Relaxed structures from a DFT study of these cases:
- (cyclopentadienyl)tris(dimethylamido)hafnium adsorbed on wurtzite CoO(0001) with 5.7 bridging OH per nm² (a model of cobalt's native oxide)
- the reaction O-H* + HfCp(NMe2)3 → O-Hf(C5H5)(NMe2)2* + HNMe2 (HfCp(NMe2)3 = (cyclopentadienyl)tris(dimethylamido)hafnium) on wurtzite CoO(0001) with 5.7 bridging OH per nm² (a model of cobalt's native oxide)
- the reaction HfCp(NMe2)3 → Hf(C5H5)(NMe2)2* + NMe2* (HfCp(NMe2)3 = (cyclopentadienyl)tris(dimethylamido)hafnium) on wurtzite CoO(0001) with 5.7 bridging OH per nm² (a model of cobalt's native oxide)
- the reaction O-H* + HfCp(NMe2)3 → O-Hf(NMe2)3* + CpH (HfCp(NMe2)3 = (cyclopentadienyl)tris(dimethylamido)hafnium) on wurtzite CoO(0001) with 5.7 bridging OH per nm² (a model of cobalt's native oxide)

They can include metastable forms and reference structures, such as a clean host or a free molecule. Learned potentials proposed many of the starting structures, and made any amorphous part.

A slab (Co48H16O56), relaxed in r2SCAN+rVV10 with the first 40 atoms held:
120
Lattice="12.7368 0 0 -6.3684 11.0304 0 0 0 30" pbc="T T F"
H 1.754 0.906 6.001
H 8.122 0.905 6.001
H 0.161 3.662 6
H 6.529 3.664 6.001
H -1.429 6.42 6.001
H 4.937 6.42 6.001
H -3.023 9.176 6.001
H 3.343 9.178 6.001
O 1.616 0.842 6.953
O 7.983 0.842 6.953
O 4.662 0.851 7.036
O 11.029 0.853 7.035
O 0.023 3.598 6.952
O 3.07 3.609 7.035
O 6.391 3.6 6.953
O 9.437 3.61 7.036
O -1.568 6.356 6.953
O 1.477 6.366 7.036
O 4.799 6.357 6.953
O 7.845 6.368 7.035
O -3.161 9.113 6.953
O -0.115 9.124 7.035
O 3.206 9.114 6.953
O 6.253 9.126 7.036
Co -0.131 1.685 7.573
Co 6.238 1.686 7.574
Co -1.722 4.443 7.574
Co 4.645 4.444 7.574
Co -3.314 7.199 7.574
Co 3.053 7.201 7.574
Co -4.906 9.958 7.574
Co 1.46 9.959 7.574
Co 3.228 1.888 7.74
Co 9.595 1.89 7.74
Co 1.635 4.645 7.739
Co 8.002 4.647 7.74
Co 0.044 7.403 7.741
Co 6.411 7.405 7.74
Co -1.55 10.16 7.74
Co 4.818 10.162 7.739
O -0.047 1.824 9.515
O 6.322 1.824 9.516
O -1.639 4.582 9.516
O 4.729 4.581 9.516
O -3.232 7.339 9.516
O 3.137 7.339 9.516
O -4.823 10.097 9.516
O 1.545 10.095 9.516
O 3.214 1.857 9.702
O 9.581 1.857 9.702
O 1.622 4.613 9.701
O 7.991 4.615 9.702
O 0.031 7.371 9.702
O 6.396 7.373 9.702
O -1.561 10.129 9.702
O 4.806 10.13 9.701
Co 1.563 0.915 10.124
Co 7.932 0.913 10.123
Co -0.029 3.672 10.123
Co 6.34 3.674 10.123
Co -1.621 6.431 10.124
Co 4.746 6.429 10.125
Co -3.212 9.188 10.123
Co 3.156 9.188 10.124
Co 4.79 0.935 10.405
Co 11.157 0.936 10.406
Co 3.198 3.692 10.408
Co 9.566 3.693 10.407
Co 1.606 6.448 10.407
Co 7.972 6.451 10.406
Co 0.013 9.206 10.408
Co 6.381 9.208 10.407
O 1.555 0.844 12.045
O 7.924 0.84 12.045
O -0.036 3.601 12.045
O 6.334 3.599 12.044
O -1.63 6.36 12.045
O 4.74 6.356 12.046
O -3.222 9.117 12.044
O 3.15 9.114 12.045
O 4.775 0.904 12.385
O 11.142 0.906 12.386
O 3.183 3.661 12.388
O 9.551 3.664 12.387
O 1.591 6.419 12.386
O 7.957 6.42 12.386
O -0.001 9.176 12.388
O 6.366 9.178 12.387
Co -1.54 4.585 12.749
Co 0.051 1.825 12.75
Co 6.421 1.823 12.751
Co 4.83 4.58 12.751
Co -3.134 7.342 12.751
Co 3.236 7.339 12.752
Co -4.725 10.099 12.75
Co 1.647 10.096 12.751
Co 3.051 1.765 13.029
Co 9.418 1.767 13.027
Co 1.458 4.522 13.028
Co 7.826 4.524 13.029
Co -0.132 7.279 13.031
Co 6.234 7.281 13.029
Co -1.725 10.038 13.026
Co 4.643 10.04 13.028
O 1.412 2.624 14.099
O 7.783 2.625 14.098
O -0.178 5.384 14.099
O 6.19 5.381 14.099
O -1.772 8.138 14.1
O 4.598 8.137 14.101
O -3.362 10.898 14.098
O 3.006 10.896 14.099
H 1.289 2.57 15.049
H 7.661 2.565 15.048
H -0.304 5.332 15.049
H 6.069 5.323 15.049
H -3.485 10.846 15.048
H 2.885 10.839 15.049
H -1.897 8.091 15.05
H 4.477 8.078 15.051

A slab (C11Co48H39HfN3O56), relaxed in r2SCAN+rVV10 with the first 40 atoms held:
158
Lattice="12.7368 0 0 -6.3684 11.0304 0 0 0 30" pbc="T T F"
H 1.754 0.906 6.001
H 8.122 0.905 6.001
H 0.161 3.662 6
H 6.529 3.664 6.001
H -1.429 6.42 6.001
H 4.937 6.42 6.001
H -3.023 9.176 6.001
H 3.343 9.178 6.001
O 1.616 0.842 6.953
O 7.983 0.842 6.953
O 4.662 0.851 7.036
O 11.029 0.853 7.035
O 0.023 3.598 6.952
O 3.07 3.609 7.035
O 6.391 3.6 6.953
O 9.437 3.61 7.036
O -1.568 6.356 6.953
O 1.477 6.366 7.036
O 4.799 6.357 6.953
O 7.845 6.368 7.035
O -3.161 9.113 6.953
O -0.115 9.124 7.035
O 3.206 9.114 6.953
O 6.253 9.126 7.036
Co -0.131 1.685 7.573
Co 6.238 1.686 7.574
Co -1.722 4.443 7.574
Co 4.645 4.444 7.574
Co -3.314 7.199 7.574
Co 3.053 7.201 7.574
Co -4.906 9.958 7.574
Co 1.46 9.959 7.574
Co 3.228 1.888 7.74
Co 9.595 1.89 7.74
Co 1.635 4.645 7.739
Co 8.002 4.647 7.74
Co 0.044 7.403 7.741
Co 6.411 7.405 7.74
Co -1.55 10.16 7.74
Co 4.818 10.162 7.739
O -0.073 1.811 9.525
O 6.353 1.817 9.537
O 4.725 4.581 9.522
O -1.603 4.65 9.492
O -3.259 7.381 9.536
O 3.101 7.425 9.531
O -4.857 10.12 9.505
O 1.561 10.063 9.547
O 9.542 1.801 9.703
O 3.181 1.855 9.702
O 1.638 4.621 9.681
O 7.961 4.578 9.693
O 6.381 7.273 9.676
O -0.013 7.372 9.671
O -1.673 10.136 9.682
O 4.764 10.118 9.708
Co -0.015 3.682 10.072
Co 4.671 6.44 10.105
Co 1.541 0.911 10.177
Co 7.908 0.853 10.216
Co 6.305 3.661 10.17
Co 9.607 3.682 10.232
Co -1.653 6.483 10.179
Co -3.302 9.219 10.244
Co 6.362 9.147 10.279
Co -0.068 9.22 10.318
Co 3.148 9.211 10.33
Co 4.774 0.939 10.374
Co 11.143 0.913 10.418
Co 3.192 3.691 10.41
Co 7.987 6.417 10.375
Co 1.568 6.47 10.358
O -0.015 3.656 11.979
O 4.562 6.45 12.026
O 1.539 0.849 12.093
O 6.296 3.674 12.124
O -1.64 6.466 12.099
O 7.957 0.719 12.189
O 9.691 3.693 12.197
O 6.394 8.924 12.195
O -3.423 9.237 12.163
O -0.205 9.223 12.239
O 4.817 0.982 12.336
O 1.493 6.441 12.299
O 3.296 9.28 12.32
O 11.117 0.937 12.432
O 3.194 3.692 12.379
O 8.04 6.328 12.396
Co 0.058 1.908 12.72
Co -1.471 4.671 12.716
Co 6.465 1.845 12.754
Co 9.457 1.846 12.773
Co 7.988 4.433 12.777
Co 4.769 4.68 12.824
Co 6.259 7.093 12.755
Co 3.072 7.401 12.84
Co -3.15 7.458 12.792
Co 1.52 9.908 12.802
Co 3.069 1.805 13.025
Co 1.467 4.578 13.009
Co 5.015 10.03 12.999
Co -1.82 10.13 12.989
Co -0.124 7.353 13.128
Co -4.935 10.196 13.063
O 7.942 2.733 14.009
O 1.387 2.735 14.056
O -0.175 5.381 14.104
O 3.12 0.054 14.173
O 5.658 5.821 14.227
O -1.846 8.263 14.164
O 1.156 8.717 14.479
N 6.301 10.237 14.527
H 6.899 8.197 14.679
O 3.274 7.256 14.818
H 0.314 9.096 14.773
H 6.276 5.48 14.881
H 4.146 6.84 14.939
H 8.493 0.371 14.957
H -0.634 1.186 14.989
H 1.271 2.655 15.006
H 7.972 2.673 14.967
H -0.3 5.164 15.03
H 3.083 0.069 15.132
H -2.147 8.327 15.074
H 3.501 10.299 15.161
C 6.684 9.062 15.319
C 12.548 0.309 15.469
C 2.807 10.957 15.707
H 0.794 0.601 15.876
H -0.594 6.966 15.862
H -5.144 9.263 15.913
H 5.877 8.774 16.005
H 9.785 0.743 16.124
H 11.918 0.031 16.325
Hf 2.274 8.23 16.382
H 1.377 5.275 16.601
C 0.039 7.064 16.729
N 2.088 10.241 16.736
H 4.502 6.119 16.774
H 6.893 0.625 16.909
C 1.08 6.18 17.115
H 5.944 7.005 17.293
N 4.136 8.12 17.352
C 7.667 0.124 17.519
C 4.863 6.877 17.475
C 0.024 8.139 17.637
H -0.639 8.991 17.595
H 8.29 0.921 17.954
C 1.683 6.706 18.283
H 4.042 9.974 18.326
H 0.797 10.644 18.34
C 4.545 9.011 18.416
H 5.634 9.185 18.397
H 4.774 6.447 18.49
C 1.041 7.922 18.597
H 2.511 6.271 18.821
H 1.305 8.577 19.413
H 4.316 8.598 19.417

A slab (C9Co48H32HfN2O56), relaxed in r2SCAN+rVV10 with the first 40 atoms held:
148
Lattice="12.7368 0 0 -6.3684 11.0304 0 0 0 30" pbc="T T F"
H 1.754 0.906 6.001
H 8.122 0.905 6.001
H 0.161 3.662 6
H 6.529 3.664 6.001
H -1.429 6.42 6.001
H 4.937 6.42 6.001
H -3.023 9.176 6.001
H 3.343 9.178 6.001
O 1.616 0.842 6.953
O 7.983 0.842 6.953
O 4.662 0.851 7.036
O 11.029 0.853 7.035
O 0.023 3.598 6.952
O 3.07 3.609 7.035
O 6.391 3.6 6.953
O 9.437 3.61 7.036
O -1.568 6.356 6.953
O 1.477 6.366 7.036
O 4.799 6.357 6.953
O 7.845 6.368 7.035
O -3.161 9.113 6.953
O -0.115 9.124 7.035
O 3.206 9.114 6.953
O 6.253 9.126 7.036
Co -0.131 1.685 7.573
Co 6.238 1.686 7.574
Co -1.722 4.443 7.574
Co 4.645 4.444 7.574
Co -3.314 7.199 7.574
Co 3.053 7.201 7.574
Co -4.906 9.958 7.574
Co 1.46 9.959 7.574
Co 3.228 1.888 7.74
Co 9.595 1.89 7.74
Co 1.635 4.645 7.739
Co 8.002 4.647 7.74
Co 0.044 7.403 7.741
Co 6.411 7.405 7.74
Co -1.55 10.16 7.74
Co 4.818 10.162 7.739
O -0.105 1.886 9.499
O 6.33 1.864 9.535
O -1.725 4.673 9.494
O 3.194 7.244 9.54
O -3.265 7.442 9.5
O 1.602 10.061 9.512
O -4.868 10.153 9.513
O 4.737 4.577 9.557
O 3.229 1.785 9.692
O 9.507 1.925 9.689
O 1.61 4.537 9.681
O 7.892 4.661 9.707
O 0.086 7.308 9.69
O 6.328 7.408 9.71
O -1.519 10.088 9.701
O 4.732 10.151 9.693
Co 7.91 0.887 10.116
Co 1.502 0.976 10.105
Co -0.122 3.746 10.078
Co -1.656 6.523 10.083
Co -3.247 9.279 10.143
Co 3.163 9.089 10.164
Co 11.091 0.981 10.321
Co 6.307 3.675 10.291
Co 4.776 6.382 10.312
Co 4.831 0.9 10.382
Co 3.202 3.633 10.358
Co 9.495 3.777 10.376
Co 1.649 6.361 10.396
Co 7.946 6.522 10.357
Co 0.071 9.15 10.358
Co 6.332 9.257 10.374
O 7.957 0.681 12.023
O 1.381 1.104 12.013
O -0.273 3.81 11.976
O -1.7 6.601 11.989
O 3.248 8.83 12.079
O -3.303 9.434 12.06
O 10.99 0.998 12.299
O 3.165 3.532 12.333
O 6.344 3.605 12.25
O 4.986 6.294 12.277
O 8.02 6.636 12.316
O 0.152 9.036 12.335
O 4.911 0.848 12.382
O 9.449 3.835 12.358
O 1.683 6.21 12.381
O 6.277 9.373 12.356
Co -0.175 2.009 12.735
Co 3.129 1.64 12.813
Co 9.34 1.919 12.779
Co -1.688 4.838 12.816
Co -3.113 7.627 12.787
Co 1.785 9.949 12.801
Co -1.534 9.974 12.831
Co 4.538 10.14 12.827
Co -4.836 10.367 12.804
Co 6.575 1.772 12.881
Co 1.422 4.304 12.862
Co 0.001 7.139 12.851
Co 3.337 7.098 12.927
Co 4.766 4.484 13.011
Co 7.799 4.772 12.976
Co 6.39 7.505 13.002
O 2.481 0.399 14.219
O 0.576 3.037 14.212
O -0.693 5.857 14.217
O -2.029 8.628 14.17
O 3.098 10.269 14.234
O 8.043 2.006 14.258
H -4.294 8.853 14.633
H 9.31 0.055 14.725
H 4.671 2.125 14.71
O 7.081 5.178 14.707
H -1.417 8.136 14.729
H 1.065 2.504 14.846
H 8.061 2.803 14.803
H -0.153 5.325 14.811
H -3.283 10.974 14.815
O 3.919 6.964 14.857
H 6.409 10.057 14.915
H 2.65 3.261 15.014
N 4.498 4.228 15.029
H 8.512 7.114 15.044
N 6.568 7.939 15.011
H 2.546 5.04 15.114
H 6.162 2.95 15.24
C 8.002 8.056 15.25
H 4.894 9.22 15.289
C 5.083 2.928 15.352
C 3.103 4.157 15.438
H 3.526 7.677 15.371
C 5.97 9.198 15.449
Hf 5.679 6.008 15.682
H -4.505 8.348 16.285
H 4.848 2.618 16.38
H 3.004 4.078 16.53
H 6.168 9.375 16.516
C 5.393 4.901 17.941
H 7.622 4.977 17.868
C 6.677 5.497 17.904
C 6.496 6.9 17.912
H 7.282 7.637 17.907
H 5.19 3.842 17.967
H 3.357 5.803 18.006
C 4.429 5.934 17.983
C 5.108 7.166 17.963
H 4.65 8.144 17.968

A slab (C9Co48H32HfN2O56), relaxed in r2SCAN+rVV10 with the first 40 atoms held:
148
Lattice="12.7368 0 0 -6.3684 11.0304 0 0 0 30" pbc="T T F"
H 1.754 0.906 6.001
H 8.122 0.905 6.001
H 0.161 3.662 6
H 6.529 3.664 6.001
H -1.429 6.42 6.001
H 4.937 6.42 6.001
H -3.023 9.176 6.001
H 3.343 9.178 6.001
O 1.616 0.842 6.953
O 7.983 0.842 6.953
O 4.662 0.851 7.036
O 11.029 0.853 7.035
O 0.023 3.598 6.952
O 3.07 3.609 7.035
O 6.391 3.6 6.953
O 9.437 3.61 7.036
O -1.568 6.356 6.953
O 1.477 6.366 7.036
O 4.799 6.357 6.953
O 7.845 6.368 7.035
O -3.161 9.113 6.953
O -0.115 9.124 7.035
O 3.206 9.114 6.953
O 6.253 9.126 7.036
Co -0.131 1.685 7.573
Co 6.238 1.686 7.574
Co -1.722 4.443 7.574
Co 4.645 4.444 7.574
Co -3.314 7.199 7.574
Co 3.053 7.201 7.574
Co -4.906 9.958 7.574
Co 1.46 9.959 7.574
Co 3.228 1.888 7.74
Co 9.595 1.89 7.74
Co 1.635 4.645 7.739
Co 8.002 4.647 7.74
Co 0.044 7.403 7.741
Co 6.411 7.405 7.74
Co -1.55 10.16 7.74
Co 4.818 10.162 7.739
O -0.112 1.878 9.501
O 6.334 1.857 9.535
O -1.717 4.662 9.497
O 3.197 7.242 9.54
O -3.25 7.435 9.5
O -4.863 10.139 9.511
O 1.601 10.06 9.515
O 4.735 4.586 9.553
O 3.233 1.779 9.688
O 9.5 1.914 9.69
O 1.603 4.533 9.682
O 7.894 4.655 9.707
O 0.089 7.302 9.692
O 6.333 7.404 9.709
O -1.516 10.081 9.702
O 4.738 10.15 9.694
Co 7.908 0.879 10.138
Co 1.503 0.967 10.086
Co -0.12 3.733 10.096
Co -1.648 6.509 10.094
Co -3.241 9.27 10.145
Co 3.166 9.088 10.159
Co 11.084 0.977 10.331
Co 3.203 3.631 10.344
Co 6.299 3.673 10.28
Co 4.781 6.386 10.319
Co 7.953 6.52 10.348
Co 4.835 0.894 10.379
Co 9.497 3.766 10.369
Co 1.656 6.356 10.397
Co 0.074 9.143 10.36
Co 6.336 9.251 10.376
O 7.94 0.683 12.049
O 1.384 1.074 11.989
O -0.267 3.79 11.999
O -1.688 6.583 12.002
O 3.243 8.842 12.075
O -3.297 9.422 12.062
O 6.305 3.61 12.234
O 10.965 1.005 12.312
O 3.181 3.522 12.312
O 4.996 6.315 12.283
O 8.036 6.641 12.305
O 0.158 9.024 12.339
O 4.9 0.837 12.379
O 9.455 3.827 12.352
O 1.702 6.201 12.38
O 6.275 9.365 12.358
Co -0.171 1.98 12.726
Co 3.126 1.633 12.795
Co 9.311 1.922 12.815
Co -1.68 4.821 12.827
Co 0.02 7.123 12.849
Co -3.101 7.62 12.791
Co 1.783 9.947 12.812
Co -1.527 9.964 12.827
Co 4.538 10.142 12.817
Co -4.832 10.35 12.797
Co 6.537 1.789 12.875
Co 1.441 4.281 12.866
Co 7.794 4.765 12.909
Co 3.348 7.111 12.934
Co 4.739 4.51 13.026
Co 6.416 7.506 13.035
O 2.473 0.399 14.214
O 0.716 2.915 14.182
O -0.662 5.835 14.219
O -2.023 8.622 14.17
O 3.106 10.244 14.248
O 7.964 2.069 14.259
O 7.001 5.195 14.596
H 1.28 2.312 14.683
H -1.407 8.134 14.728
H 9.335 0.011 14.773
H 7.941 2.884 14.777
H 2.413 5.225 14.803
H -4.223 8.862 14.806
H -3.286 10.981 14.812
H 4.266 2.253 14.877
H -0.131 5.339 14.85
O 3.963 7.088 14.867
H 6.525 10.1 14.924
N 4.351 4.377 15.037
N 6.599 7.979 15.041
H 8.525 7.11 15.122
H 5.872 2.928 15.243
H 4.962 9.329 15.221
H 3.687 7.919 15.267
C 4.805 3.042 15.433
C 8.024 8.05 15.359
C 6.026 9.263 15.439
H 2.44 3.575 15.453
C 2.954 4.533 15.456
Hf 5.694 6.043 15.67
H -4.54 8.271 16.423
H 4.625 2.838 16.497
H 2.861 4.949 16.467
H 6.166 9.448 16.513
H 6.774 3.774 17.586
H 8.205 6.036 17.557
C 6.388 4.77 17.742
C 7.142 5.962 17.728
C 5.036 5.114 17.974
C 6.254 7.041 17.952
H 6.529 8.082 18.009
H 4.213 4.421 18.051
C 4.951 6.518 18.105
H 4.051 7.088 18.282

A slab (C6Co48H33HfN3O56), relaxed in r2SCAN+rVV10 with the first 40 atoms held:
147
Lattice="12.7368 0 0 -6.3684 11.0304 0 0 0 30" pbc="T T F"
H 1.754 0.906 6
H 8.122 0.905 6.001
H 0.161 3.662 6
H 6.529 3.664 6.001
H -1.429 6.42 6.001
H 4.937 6.42 6
H -3.023 9.176 6.001
H 3.343 9.177 6.001
O 1.616 0.841 6.953
O 7.983 0.842 6.953
O 4.662 0.851 7.036
O 11.029 0.853 7.035
O 0.023 3.599 6.952
O 3.07 3.609 7.035
O 6.391 3.6 6.953
O 9.437 3.61 7.036
O -1.568 6.356 6.953
O 1.477 6.366 7.035
O 4.799 6.357 6.953
O 7.845 6.368 7.035
O -3.161 9.113 6.953
O -0.115 9.124 7.035
O 3.206 9.114 6.953
O 6.253 9.125 7.036
Co -0.131 1.685 7.573
Co 6.237 1.686 7.574
Co -1.722 4.443 7.574
Co 4.645 4.444 7.575
Co -3.314 7.199 7.574
Co 3.053 7.201 7.575
Co -4.906 9.958 7.574
Co 1.461 9.959 7.574
Co 3.227 1.888 7.74
Co 9.595 1.89 7.74
Co 1.635 4.645 7.739
Co 8.002 4.647 7.74
Co 0.044 7.403 7.741
Co 6.411 7.405 7.74
Co -1.549 10.16 7.74
Co 4.818 10.162 7.739
O 6.366 1.776 9.509
O -0.025 1.852 9.533
O 4.786 4.545 9.499
O -1.678 4.644 9.508
O 3.155 7.288 9.51
O -3.282 7.439 9.525
O 1.561 10.052 9.509
O -4.865 10.164 9.532
O 3.237 1.791 9.71
O 9.57 1.917 9.703
O 1.628 4.556 9.685
O 7.96 4.679 9.704
O 0.046 7.305 9.695
O 6.361 7.436 9.697
O -1.577 10.038 9.705
O 4.757 10.185 9.699
Co 7.975 0.868 10.123
Co 6.375 3.622 10.134
Co -0.078 3.718 10.111
Co 4.77 6.392 10.115
Co -1.683 6.498 10.111
Co 3.165 9.138 10.121
Co 1.554 0.945 10.246
Co -3.295 9.263 10.24
Co 3.24 3.657 10.326
Co 4.837 0.856 10.35
Co 11.152 0.998 10.395
Co 9.539 3.761 10.403
Co 1.631 6.388 10.383
Co 7.939 6.526 10.4
Co 0.034 9.144 10.372
Co 6.34 9.277 10.404
O 8.098 0.658 12.02
O 6.449 3.408 12.036
O -0.175 3.796 12.025
O 4.861 6.19 12.011
O -1.776 6.564 12.023
O 3.247 8.916 12.019
O 1.602 1.014 12.2
O -3.401 9.417 12.179
O 4.966 0.73 12.331
O 3.3 3.642 12.295
O 11.136 1.061 12.397
O 9.485 3.814 12.401
O 1.679 6.29 12.37
O 7.883 6.584 12.403
O 0.126 9.047 12.358
O 6.273 9.328 12.391
Co 6.613 1.654 12.823
Co 3.353 1.757 12.8
Co 0.04 2.031 12.797
Co 1.558 4.393 12.849
Co 4.981 4.453 12.825
Co -1.628 4.801 12.837
Co 3.356 7.162 12.821
Co -3.23 7.571 12.828
Co 1.782 9.936 12.833
Co 4.563 10.164 12.846
Co 9.408 1.893 12.884
Co 7.77 4.659 12.873
Co -0.044 7.154 12.856
Co 6.157 7.422 12.876
Co -1.595 9.895 12.889
Co -4.887 10.319 13.085
O 1.046 3.066 14.197
O -0.644 5.838 14.225
O -2.094 8.475 14.165
O 3.14 10.224 14.248
O 7.956 1.957 14.253
O 6.337 4.715 14.257
O 4.701 7.426 14.252
O 3.425 1.506 14.736
H -1.527 7.945 14.738
H 7.82 2.713 14.836
H -0.054 5.359 14.817
H 6.19 5.47 14.839
H 4.529 8.17 14.839
H 2.994 10.977 14.833
H -1.403 3.017 14.899
H 5.54 10.544 15.069
N -5.073 10.634 15.126
H 4.212 1.863 15.157
H 6.358 8.978 15.331
Hf 1.459 1.797 15.617
C 6.385 10.053 15.558
H -3.041 10.295 15.634
H 10.309 1.817 15.72
H -4.077 8.884 15.828
C 11.109 2.565 15.872
C -4.032 9.974 15.94
N -0.439 1.993 16.454
H 10.675 3.355 16.507
H 6.237 10.161 16.64
H -4.176 10.198 17.01
H 4.034 1.084 17.263
N 2.423 2.443 17.315
H 4.5 2.754 17.65
H 11.232 0.712 17.773
C -0.738 1.503 17.785
C 3.715 1.99 17.784
H 0.981 3.903 17.75
H 2.654 4.423 18.038
C 1.96 3.57 18.1
H 0.16 1.097 18.26
H -1.121 2.306 18.434
H 3.689 1.752 18.858
H 1.866 3.309 19.166

A slab (C6Co48H33HfN3O56), relaxed in r2SCAN+rVV10 with the first 40 atoms held:
147
Lattice="12.7368 0 0 -6.3684 11.0304 0 0 0 30" pbc="T T F"
H 1.754 0.906 6
H 8.122 0.905 6.001
H 0.161 3.662 6
H 6.529 3.664 6.001
H -1.429 6.42 6.001
H 4.937 6.42 6
H -3.023 9.176 6.001
H 3.343 9.178 6.001
O 1.616 0.842 6.953
O 7.983 0.842 6.953
O 4.662 0.851 7.036
O 11.029 0.853 7.035
O 0.023 3.598 6.952
O 3.07 3.609 7.035
O 6.391 3.6 6.953
O 9.437 3.61 7.036
O -1.568 6.356 6.953
O 1.477 6.366 7.036
O 4.799 6.357 6.953
O 7.845 6.368 7.035
O -3.161 9.113 6.953
O -0.115 9.124 7.035
O 3.206 9.114 6.953
O 6.253 9.126 7.036
Co -0.131 1.685 7.573
Co 6.238 1.686 7.574
Co -1.722 4.443 7.574
Co 4.645 4.444 7.574
Co -3.314 7.199 7.574
Co 3.053 7.201 7.574
Co -4.906 9.958 7.574
Co 1.46 9.959 7.574
Co 3.228 1.888 7.74
Co 9.595 1.89 7.74
Co 1.635 4.645 7.739
Co 8.002 4.647 7.74
Co 0.044 7.403 7.741
Co 6.411 7.405 7.739
Co -1.55 10.16 7.74
Co 4.818 10.162 7.739
O -0.012 1.828 9.527
O 6.367 1.78 9.509
O 4.757 4.533 9.506
O -1.667 4.621 9.511
O 3.143 7.283 9.512
O -3.265 7.41 9.535
O -4.844 10.135 9.536
O 1.59 10.068 9.498
O 3.23 1.82 9.712
O 9.578 1.912 9.703
O 1.626 4.581 9.688
O 7.953 4.671 9.707
O 0.04 7.309 9.69
O 6.366 7.417 9.698
O -1.583 10.056 9.706
O 4.773 10.176 9.697
Co 7.977 0.877 10.122
Co 6.356 3.627 10.133
Co -0.052 3.697 10.102
Co 4.758 6.384 10.105
Co -1.66 6.472 10.123
Co 3.178 9.13 10.117
Co 1.57 0.925 10.232
Co -3.277 9.235 10.241
Co 4.824 0.882 10.345
Co 0.051 9.158 10.324
Co 11.16 0.989 10.39
Co 3.208 3.677 10.385
Co 9.535 3.753 10.396
Co 1.614 6.401 10.423
Co 7.94 6.512 10.409
Co 6.348 9.258 10.397
O 8.08 0.673 12.021
O 6.401 3.42 12.037
O -0.153 3.694 12.005
O 4.849 6.189 12.002
O -1.716 6.489 12.041
O 3.269 8.925 12.016
O 1.637 0.931 12.181
O -3.336 9.335 12.207
O 4.92 0.79 12.329
O 0.159 9.111 12.284
O 11.122 1.043 12.388
O 3.193 3.693 12.355
O 9.446 3.802 12.398
O 1.632 6.361 12.394
O 7.895 6.575 12.426
O 6.285 9.301 12.386
Co 6.591 1.669 12.817
Co 0.068 1.95 12.772
Co 4.913 4.449 12.824
Co -1.613 4.707 12.75
Co 3.337 7.162 12.808
Co -3.172 7.493 12.794
Co -1.548 9.945 12.802
Co 1.809 9.952 12.823
Co 4.585 10.158 12.845
Co 3.292 1.814 12.866
Co 9.399 1.885 12.883
Co 7.732 4.648 12.878
Co 6.148 7.398 12.88
Co -0.071 7.268 13.012
Co 1.424 4.486 13.066
Co -4.851 10.246 13.057
O -1.677 8.265 14.037
O -0.279 5.475 14.061
O 1.13 2.86 14.194
O 7.939 1.955 14.254
O 6.291 4.714 14.253
O 4.687 7.405 14.252
O 3.164 10.223 14.252
O 3.485 1.362 14.77
H 7.804 2.713 14.835
H 6.134 5.474 14.826
H 4.517 8.162 14.823
H 3.023 10.982 14.83
H -1.311 2.932 14.92
H -0.301 5.348 15.013
H -1.742 8.313 14.993
N -4.976 10.439 15.121
H 4.296 1.683 15.173
H 5.642 10.292 15.166
H 6.507 8.738 15.307
H -2.917 10.138 15.469
Hf 1.503 1.601 15.623
H -3.907 8.657 15.57
C 6.522 9.801 15.588
H 10.33 1.754 15.68
C -3.874 9.734 15.795
C 11.171 2.446 15.868
N -0.414 1.781 16.423
H 10.776 3.223 16.547
H 6.431 9.849 16.681
H -3.946 9.835 16.889
H 4.093 0.92 17.239
N 2.422 2.197 17.373
H 11.206 0.443 17.639
C 11.986 1.218 17.715
H 4.489 2.589 17.697
C 3.74 1.786 17.805
H 0.923 3.563 17.906
H 0.129 0.769 18.185
C 1.921 3.256 18.225
H 2.575 4.142 18.204
H -1.134 1.988 18.404
H 3.739 1.497 18.867
H 1.856 2.932 19.276
